Crystal & Space group & Functional & Lowest optical phonon at the zone centre (negative if imaginary) [cm⁻¹] \\
\hline
Ga2AlIn3As6 & P31m & DFT (PBEsol) & 45.86 \\